Computed values

r2SCAN run on Ru₆Nb₂B in Fm3̄m, no. 225 finished: minimum ruthenium–boron bond distance d_min = 2.06 Å, minimum niobium–ruthenium bond distance d_min = 2.79 Å
r2SCAN run on Ba2Ir2Sn2N in C2/m finished: elastic modulus c11 = 65.1 GPa, elastic modulus c12 = 38.2 GPa, elastic modulus c13 = 39.5 GPa, elastic modulus c22 = 107 GPa, elastic modulus c23 = 54.9 GPa, elastic modulus c33 = 96.2 GPa
r2SCAN run on CuMgCa in P6̄2m, no. 189 finished: unscreened Drude plasma energy = 4.73 eV, minimum Drude plasma frequency over polarization directions = 4.54 eV, lowest volume plasmon energy E_p = 10.55 eV, −Re(ε)/Im(ε) at a wavelength of 633 nm = 2.0, absorptance averaged over the solar spectrum in the opaque limit = 22 %, daylight transmission at 10 nm thickness = 45 %
r2SCAN run on In₃AgTi₄ in I4/mmm, no. 139 finished: elastic modulus c11 = 151 GPa, elastic modulus c12 = 93.7 GPa, elastic modulus c13 = 66.9 GPa, elastic modulus c33 = 167 GPa, elastic modulus c44 = 76.9 GPa, elastic modulus c66 = 84.4 GPa